Simulation summary

tetragonal CaSr4Te5 (I4/mmm) was studied in HSE, where its volume per atom equals 36.6 Å³/atom.

Pt3SeTe5 (P31m) was studied in r²SCAN, where its lattice parameter a equals 6.926 Å, its c lattice constant equals 5.478 Å, its D_calc equals 9.502 g/cc, its average nearest-neighbor distance equals 2.650 Å and its minimum distance between any two atoms equals 2.595 Å.

orthorhombic AgAu2CuSn2 (Cmme) was studied in GGA-PBEsol, where its volume per atom equals 18.8 Å³/atom.

Within r2SCAN+D3(BJ), a Ge atom occupying a Ga lattice site (GeGa) (site 4 of 6) in trigonal AsGa3P2 (P3m1) (1 in 18) is found to have a substitution energy of 1.80 eV.

tetragonal FeGdSi (P4/nmm) was studied in r²SCAN, where its D(E) averaged from about 0.4 eV below to about 0.4 eV above EF equals 0.735 states/eV per atom, its spin polarization near the Fermi level equals 0.74 % and its maximum atom-resolved spin moment equals 7.277 μ_B.

Within r²SCAN, the (1 0 0) surface of tetragonal Br2Li4O (I4/mmm) (5.8 Å film) is found to have an ionization potential (IP) of 5.86 eV.

A Nb atom occupying an Au lattice site (NbAu) in purple gold (AuAl2) (1 in 8) was studied in BEEF-vdW, where its D(E) averaged from about 0.4 eV below to about 0.4 eV above EF equals 0.307 states/eV per atom.

A S atom occupying a P lattice site (SP) in rock-salt yttrium phosphide (Fm-3m) (1 in 16) was studied in r²SCAN, where its D(E) averaged from about 0.4 eV below to about 0.4 eV above EF equals 0.109 states/eV per atom.

A Zn atom occupying a Cd lattice site (ZnCd) (site 2 of 2) in rhombohedral Cd2HgSe3 (R3) (1 in 8) was studied in PET-OMat-S (machine-learned potential), where its substitution energy equals -0.10 eV.

The (0 0 1) surface of monoclinic aluminum niobate (AlNbO4) (P2/c) (7.3 Å film) was studied in HSE, where its surface energy per unit area equals 1.48 J/m2.

Within TASK, H substituting for O (4-fold site) in In2Si2O7 (Fd-3m) (1 in 28) is found to have a computed largest spacing between adjacent energy levels near the Fermi level of 3.406 eV and a computed HOMO-LUMO energy gap ΔEHL of 0.000 eV.

A neutral Te vacancy (site 3 of 3) in Ge8S3Te5 (Cm) (32-atom cell, from the pure elements) was studied in LDA (remark: doubtful: it includes the strain energy of another functional's geometry), where its defect formation enthalpy ΔHf equals 2.15 eV.

Within r2SCAN+D3(BJ)-ATM, a Nb atom occupying a Mg lattice site (NbMg) in CaTi2O4-type magnesium aluminate (1 in 10) is found to have a computed largest spacing between adjacent energy levels near the Fermi level of 4.528 eV and a computed HOMO-LUMO energy gap ΔEHL of 0.795 eV.

Within r²SCAN, the (11-20) surface of Sc4RhInGa2 (R-3m) (4.7 Å film) is found to have a computed band gap Eg of 0.00 eV.

Within MACE-MPA-0 (machine-learned potential), orthorhombic iron dinitride (FeN2) (Pnnm) (remark: doubtful: it relaxed to a cell whose proportions differ from the given one's by over 8%) is found to have a volume per atom of 7.9 Å³/atom.

Sb substituting for Se (site 3 of 3) in Sr4SSe3 (P2/c) (1 in 12) was studied in DD-r2SCANH (remark: doubtful), where its computed largest spacing between adjacent energy levels near the Fermi level equals 1.471 eV.

Within GGA-PBEsol, the (1 0 0) surface of tetragonal NiSb2U (P4/nmm) (8.6 Å film) is found to have an average nearest-neighbor distance of 2.695 Å, a geometric slab thickness excluding atomic radii of 7.006 Å and a minimum distance between any two atoms of 2.507 Å.

The (110) surface of Zr5RuCo4 (P4/mmm) (4.5 Å film) was studied in r2SCAN+rVV10 (remark: doubtful: it includes the strain energy of another functional's geometry), where its surface energy per unit area equals 2.14 J/m2.

Within r²SCAN, the (11-20) surface of rhombohedral AlS2Sn (R-3m) (6.9 Å film) is found to have a D(E) averaged from about 0.2 eV below to about 0.2 eV above EF of 0.191 states/eV per atom.

orthorhombic NiSn4 (Ccce) was studied in PET-OMat-S (machine-learned potential), where its formation energy equals -0.11 eV per atom.

Substitutional Ta (TaCr) (14-fold site) in δ-chromium (1 in 32) was studied in r²SCAN, where its substitution energy equals 0.59 eV.

A neutral vacancy on the P sublattice (VP) in tetragonal PPt5Sc (P4/mmm) (28-atom cell, from the pure elements) was studied in r2SCAN-L (remark: doubtful: it includes the strain energy of another functional's geometry), where its defect formation enthalpy ΔHf equals 2.17 eV.

Mo substituting for Ge in Ge (P-3m1) (1 in 36) was studied in r²SCAN, where its total spin magnetic moment of the cell equals 2 μ_B and its maximum atom-resolved spin moment equals 1.521 μ_B.

The (100) surface of VO2 (I4/m) (10.0 Å film) was studied in HSE, where its maximum atom-resolved spin moment equals 0.904 μ_B.